Calculated properties

Task: estimate the r2SCAN ΔSCF on r2SCAN+rVV10 geometries result for an O atom (in Cl2HHfO2; bonded to H, O and Hf) of the adsorbed product of the step O-HfCl3* + H2O2 → O-HfCl2(OOH)* + HCl (earlier: HfCl4 binds at O-H and loses Cl as HCl) on α-cristobalite SiO2(101) with 4.9 single silanols per nm² (coverage 0.61 per nm²) (remark: not checked against measurements; the product may have lower forms).
Answer: initial-state part of the O 1s shift (relative to O bonded to H and O in gaseous H2O2) 1.93 eV

Q: What does r2SCAN ΔSCF on r2SCAN+rVV10 geometries give for a surface O atom (bonded to 3 La, and to Si of the adsorbate; 0.1 Å below the adsorbate-free surface's top heavy atom) beside the adsorbed product of the step O-H* + SiMe3(NMe2) → O-SiMe3* + HNMe2 on hydroxyl-terminated hexagonal La<sub>2</sub>O<sub>3</sub>(0001) with a surface OH density of 10.0 nm⁻² (coverage 0.83 per nm²) (remark: its lab check passed, but had no case like this; one of several forms of this termination; the surface is metastable, as it has a lower form; the substrate's O line converged slowly; the product may have lower forms)?
A: The O 1s BE shift from the substrate line (initial-state part only) is 0.85 eV.

Task: estimate the r2SCAN ΔSCF on r2SCAN+rVV10 geometries result for an O atom (in C3CoNO4; bonded to C; one of 3 alike) of reacted Co(CO)3(NO) (inserted into a surface Si-Si bond) on dimerized Si(100) (2×1) with a monolayer of H, one on each dimer atom (coverage 0.85 per nm²) (remark: not checked against measurements; other products may be lower).
Answer: O 1s CLS in the initial-state approximation, relative to O bonded to C in isolated Co(CO)<sub>3</sub>(NO) molecules -0.32 eV

Q: What does r2SCAN ΔSCF on r2SCAN+rVV10 geometries give for an O atom (in HO2; bonded to O, and to 2 Zr of the surface; accepting an H bond from O) of reacted H2O2 (split into HO2 (on Zr) and H (on O)) on hydroxylated monoclinic ZrO2(-111), with 4.5 bridging OH per nm² (coverage 0.75 per nm²) (remark: not checked against measurements; other products may be lower)?
A: The initial-state part of the O 1s shift (relative to O bonded to H and O in gaseous H2O2) is -0.72 eV.

Q: What does r2SCAN ΔSCF on r2SCAN+rVV10 geometries give for a surface O atom (bonded to 2 Hf, and to Mo of the adsorbate; 0.2 Å above the adsorbate-free surface's top heavy atom) beside reacted MoF6 (split into F5Mo (on Hf and O) and F (on Hf)) on bare (-111) surface of monoclinic HfO<sub>2</sub> (coverage 0.76 per nm²) (remark: its lab check passed, but had no case like this; other products may be lower)?
A: The O 1s BE shift from the substrate line (initial-state part only) is 1.76 eV.

Q: What does PBEsol ΔSCF on HSE06 geometries give for an O atom (bonded to 2 Si at 1.61 to 1.64 Å with an angle of 161°; 3.1 Å from the defect's centre; 0.7 Å into the amorphous SiO2 from the interface) at a Si dangling bond (backed by three Si, a centre of the Pb family) (charge 0; spin moment 1 μB; 0.8 Å into the Si from the interface) in a stack of nitrided SiO<sub>2</sub> layer on (110)-oriented Si (remark: atoms' shifts narrowly missed their lab check; one small model of the interface)?
A: The oxygen 1s chemical shift excluding final-state screening, referred to the average photoemission line inside the amorphous SiO<sub>2</sub> film without the defect is 0.07 eV and the O 1s binding energy shift arising from final-state effects, relative to the average line inside the amorphous SiO<sub>2</sub> in the absence of the defect is -0.98 eV.

Q: What does r2SCAN ΔSCF on r2SCAN+rVV10 geometries give for an O atom (in C2H6AlO3; bonded to 2 O) of the adsorbed product of the step O-AlMe2* + O3 → O-AlMe(OOOMe)* (earlier: AlMe3 monomer binds at O-H and loses Me as CH4) on hydroxylated alpha-phase Al<sub>2</sub>O<sub>3</sub> (0001) with 15.3 × 10¹⁴ bridging OH groups per cm² (coverage 0.73 per nm²) (remark: not checked against measurements; the product may have lower forms)?
A: The initial-state part of the O 1s shift (relative to O bonded to 2 O in gaseous O3) is -6.43 eV.